Computed values

Crystal & System & Theory & Result \\
\hline
antipolar Pbca phase of Hf$_{0.5}$Zr$_{0.5}$O$_{2}$ with 12.5% Ce substitution on the cation sublattice & clamped to the polar phase's (001) plane at -2% biaxial strain, in its own lowest orientation, one quasi-random Hf14Zr14Ce4O64 cell & r²SCAN+rVV10 & effective number of nearest neighbors of Ce 6.8; average length of bonds to Ce 2.266 Å; effective number of nearest neighbors of Hf 6.8; average length of bonds to Hf 2.139 Å; effective number of nearest neighbors of Zr 6.8; average length of bonds to Zr 2.152 Å \\
polar orthorhombic (Pca21) ZrO2 with Ce on 6.25% of the cation sites & clamped to the polar phase's (111) plane at +1% biaxial strain, in its own lowest orientation, one quasi-random Zr30Ce2O64 cell & r²SCAN+rVV10 & effective number of nearest neighbors of Ce 6.7; average length of bonds to Ce 2.271 Å; effective number of nearest neighbors of Zr 6.7; average length of bonds to Zr 2.154 Å; effective number of nearest neighbors of O 3.4; average length of bonds to O 2.159 Å \\